{"compound": "GeC", "space_group": "P-6m2", "system": "sheet, 1 monolayer", "method": "rev-vdW-DF2", "valence band maximum below the vacuum level [eV]": 4.99}
{"compound": "GeSi9C2", "space_group": "P3m1", "method": "PET-OMAD-S (machine-learned potential)", "polycrystalline shear modulus in the Voigt-Reuss-Hill approximation [GPa]": 53.80, "modulus of elasticity (Hill average) [GPa]": 136.6, "C11 [GPa]": 162.7, "C12 [GPa]": 45.21, "C13 [GPa]": 62.43, "C33 [GPa]": 244.0}
{"compound": "GaTe", "system": "neutral V_Ga in a sheet, +2.4% in-plane biaxial strain, 36-atom supercell", "method": "HSE06", "remark": "doubtful", "valence band maximum below the vacuum level [eV]": 5.53}
{"compound": "rammelsbergite (NiAs2)", "system": "(010) surface, 8.6 Å thick", "method": "GGA-PBEsol", "electronic DOS in a window of about ±0.2 eV centered on the Fermi energy [states/eV per atom]": 0.483}